| Crystal | Symmetry | Case | Theory | Remark | Mass-weighted displacement ΔQ between the charge states (+3/+2) [amu^½ Å] | Largest displacement of an atom between the charge states (+3/+2) [Å] |
|---|---|---|---|---|---|---|
| monoclinic HfO2 | P21/c | N on O's site, on the O site with 3 Hf neighbours at a mean 2.08 Å, net spin 0 μB at charge +3 and 1 μB at charge +2, in a metastable form at charge +2 | r2SCAN meta-GGA | one charge is never the lowest (negative U) | 5.02 | 0.75 |